Formula, Symmetry, Case, Functional, Result
Ga3Al4PAs6, Cm, "neutral As-on-Al antisite (site 1 of 4), 42-atom cell", HSE06, calculated largest gap near EF 0.691 eV; calculated E_LUMO − E_HOMO 0.346 eV; total magnetic moment per cell 0.000 μB; highest spin magnetic moment among all atomic sites 0.000 μB
Sb4Se3Te3, -, "S substituting for Se (6-fold site) in a sheet, 1 in 6", r2SCAN, calculated largest gap near EF 0.766 eV; calculated E_LUMO − E_HOMO 0.766 eV
Ga3Al4As7, Cm, "neutral Al-on-Ga antisite (site 1 of 3), 42-atom cell", HSE06@PBE, calculated largest gap near EF 1.590 eV; calculated E_LUMO − E_HOMO 1.590 eV
Zn3TeO6, R3, "neutral Zn vacancy (site 1 of 3), 40-atom cell", HSE06+D3(BJ), calculated largest gap near EF 2.093 eV; calculated E_LUMO − E_HOMO 0.522 eV; total magnetic moment per cell 2 μB; highest spin magnetic moment among all atomic sites 0.335 μB